PBEsol run on VH4O2BrCl (#8) (remark: not the ground state; doubtful) finished: electron effective mass = 1.23 m₀